| crystal | space group | functional | heat of formation [eV/atom] |
|---|---|---|---|
| tetragonal ZrOS | P4/nmm | r²SCAN+D4 | -2.82 |
| Cu2Sn | P63/mmc | r²SCAN+rVV10 | 0.20 |
| CsYPo2 | R-3m | r²SCAN+rVV10 | -1.40 |
| trigonal Na3ScV2O8 | P-3m1 | r2SCAN | -2.70 |